Computed values

Ti5Ru3(110) [P4/mmm], 4.3 Å thick film
functional: SOGGA
remark: doubtful: it includes the strain energy of another functional's geometry
surface formation energy: 2.5 J m-2

Cs3ClBr2(10-10) [P-3m1], 13.0 Å thick film
functional: vdW-DF3-opt2
remark: doubtful: it includes the strain energy of another functional's geometry
surface formation energy: 0.3 J m-2

NiGe(001) [P4/nmm], 19.2 Å thick film
functional: HSE06
remark: doubtful: it includes the strain energy of another functional's geometry
surface formation energy: 1.5 J m-2

Fe2GeO5(001) [Cmcm], 14.2 Å thick film
functional: MACE-MPA-0 (machine-learned potential)
surface formation energy: 1.0 J m-2

ScAl2Si2(10-11) [P-3m1], 9.3 Å thick film
functional: LDA
remark: doubtful: it includes the strain energy of another functional's geometry
surface formation energy: 1.0 J m-2

YO2(010) [C2/m], 7.4 Å thick film
functional: HISS
remark: doubtful: it includes the strain energy of another functional's geometry
surface formation energy: 1.5 J m-2

LaY4Al2(10-11) [R-3m], 13.5 Å thick film
functional: LDA
remark: doubtful: it includes the strain energy of another functional's geometry
surface formation energy: 1.2 J m-2

WCr(001) [Imma], 12.8 Å thick film
functional: r2SCAN+rVV10
surface formation energy: 3.7 J m-2